DFT results

Task: estimate the scalar-relativistic CCSD(T) result for the isolated neutral H–W diatomic system (lowest-lying state found, unrestricted orbitals) (remark: unlike r2SCAN's).
Answer: twice the total spin projection (2S_z) at 0.5 Å 3, twice the total spin projection (2S_z) at 0.6 Å 3, twice the total spin projection (2S_z) at 0.7 Å 3, twice the total spin projection (2S_z) at 0.8 Å 3, twice the total spin projection (2S_z) at 0.9 Å 3 and twice the total spin projection (2S_z) at 1 Å 3

Task: estimate the scalar-relativistic Hartree-Fock result for an isolated pair of neutral Ru and Te atoms (lowest electronic state found, spin-unrestricted) (remark: unlike r2SCAN's).
Answer: twice the total spin projection (2S_z) at 0.45 Å 4, twice the total spin projection (2S_z) at 0.5 Å 6, twice the total spin projection (2S_z) at 1.3 Å 4, twice the total spin projection (2S_z) at 1.4 Å 4, twice the total spin projection (2S_z) at 1.5 Å 4 and twice the total spin projection (2S_z) at 1.6 Å 4